Computed values

[DD-RSH-CAM] NaW₂O₅(AsO₄) (No. 19), vacancy on the O sublattice, Wyck. 4a, frac. coords. 0.1 0.75 0.2 (remark: further charges may be stable): (2+/0) defect level above the top of the valence band = 3.73 eV, (2+/0) defect level below the bottom of the conduction band = 0.96 eV